r²SCAN+rVV10 run on BaNiPb3 (I4mm) finished: ρ_calc = 9.84 g/cm3, signed distance to the hull of all other phases (positive above) = 20 meV/atom, cohesion energy = 3.67 eV per atom, N(EF) = 0.38 per eV per atom
r2SCAN meta-GGA run on GdCuOSe (P4/nmm, no. 129) finished: ρ_calc = 7.85 g/cm3, signed distance to the hull of all other phases (positive above) = -3 meV/atom, cohesion energy = 5.47 eV per atom
r2SCAN meta-GGA run on SrGeO3 (Pm-3m) finished: ρ_calc = 6.29 g/cm3, signed distance to the hull of all other phases (positive above) = 84 meV/atom, cohesion energy = 5.28 eV per atom; vs measured: SrGeO3 (triclinic, P-1): density 4.47 g/cm³ (direct density measurement)
r²SCAN+rVV10 run on AcAlN2 (P2_1/c, no. 14) finished: ρ_calc = 7.55 g/cm3, cohesion energy = 5.84 eV per atom